DFT results

Formula	Case	Functional	Remark	W 4f7/2 BE (vs. E<sub>F</sub>, one-point calibration to experiment) [eV]	Binding energy offset of the tungsten 4f7/2 photoemission peak from the substrate's own peak [eV]
W(110)-(2×1) with 0.5 ML of O in threefold hollow sites	surface W atom (bonded to 2 O and 10 W, and to N of the adsorbate; 1.1 Å below the adsorbate-free surface's top heavy atom) beside the adsorbed product of the step NH3 → NH2* + H* (NH3 dissociates at a bond to H), θ = 0.88 nm⁻²	RPBE ΔSCF on r2SCAN+rVV10 geometries	its lab check passed, but had no case like this; the product may have lower forms	31.80	0.41